Computed values

DD-PBE0 on HSE06 geometries run on diamond cubic Si (Fd-3m), Ge on Si's site next to interstitial Co, charge +1, spin 1, about C2v symmetry, nucleus: Si with 4 Si at 2.36 to 2.39 Å and 1 Co at 2.75 Å, 2.75 Å from the atom with the most spin, mean of 4 alike (remark: the isotropic part lacks core polarization) finished: isotropic ²⁹Si hyperfine parameter A_iso = -8.13 MHz, silicon-29 dipolar hyperfine coupling constant (A∥ − A_iso)/2 = -1.30 MHz
DFT-HSE06 run on beta-trisilicon tetranitride (P6_3/m, hexagonal), P_Si–H_i center, charge -1, spin 1/2, about C1 symmetry, nucleus: Si with 4 N at 1.73 to 1.75 Å, 2.91 Å from the atom with the most spin (remark: this charge is never the stable one; the isotropic part lacks core polarization) finished: isotropic ²⁹Si hyperfine parameter A_iso = -27.4 MHz, silicon-29 dipolar hyperfine coupling constant (A∥ − A_iso)/2 = -1.93 MHz
DD-PBE0 on HSE06 geometries run on α-quartz silicon(IV) oxide (P3_221, trigonal), point defect As_Si, charge 0, spin 1/2, about C2 symmetry, nucleus: Si with 4 O at 1.61 to 1.62 Å, 3.09 Å from the atom with the most spin, mean of 2 alike (remark: this charge is never the stable one; the isotropic part lacks core polarization) finished: isotropic ²⁹Si hyperfine parameter A_iso = 5.85 MHz, silicon-29 dipolar hyperfine coupling constant (A∥ − A_iso)/2 = -1.51 MHz
PBEsol on HSE06 geometries run on 4H-carborundum, B_Si–O_i center, 4H polytype, charge 0, spin 1/2, on the hexagonal site of Si, about C1 symmetry, nucleus: Si with 4 C at 1.86 to 1.91 Å, 1.86 Å from the atom with the most spin (remark: the isotropic part lacks core polarization) finished: isotropic ²⁹Si hyperfine parameter A_iso = 17.4 MHz, silicon-29 dipolar hyperfine coupling constant (A∥ − A_iso)/2 = 0.48 MHz